Crystal, Symmetry, System, Method, Calculated smallest valence-to-conduction band gap at the same k-point [eV], expt.
cadmium oxide(110) surface, I4/mcm, 10.8 Å film, HSE06 hybrid DFT, 2.119, "CdO (Fm-3m): smallest direct gap = 2.22 eV (polycrystal, optical, degenerate n-type, annealed at 800 C, Burstein shifted, photocurrent spectroscopy)"
diindium pentatelluride, C2/m, "atomically thin sheet, 3 layers", r2SCAN+D3(BJ), 1.386, -